Computed values

HSE06 ΔSCF on r2SCAN+rVV10 geometries run on hydroxylated wurtzite ZnO(0001), with 5.6 bridging OH per nm², surface Zn atom (bonded to 4 O, and to Cl of the adsorbate; 1.1 Å below the adsorbate-free surface's top heavy atom) beside intact adsorbed HfCl4, coverage 0.92 per nm² (remark: its lab check passed, but had no case like this; the slab has an unscreened polarization field; the slab's own field lowers the top's lines by roughly 0.2 eV against the substrate's; a bond of the surface opens) finished: core-level Zn 2p3/2 binding-energy shift (relative to the substrate's own line) = 0.40 eV